Computed values

* the transition state of the gas-phase ligand exchange NiH(tmeda)Cl + AlH3 → NiH2(tmeda) + AlH2Cl, singlet path, step 2 of 2; tmeda: tetramethylethylenediamine: ωB97X-D3(BJ) Al-Cl bond distance (bond that forms during the reaction) 2.22 Å, Mayer bond order of the Al–Cl bond formed in the reaction 0.76
* activated complex through which AlHCl$_{2}$ and SiH$_{4}$ exchange ligands in the gas phase to form AlH$_{2}$Cl and SiH$_{3}$Cl, singlet path: ωB97X-D3(BJ) breaking Al–Cl bond length 2.24 Å, order of the breaking aluminum-chlorine bond from Mayer analysis 0.71, breaking Si–H bond length 1.73 Å, order of the breaking silicon-hydrogen bond from Mayer analysis 0.45, forming Al–H bond length 1.66 Å, MBO of the forming Al–H bond 0.48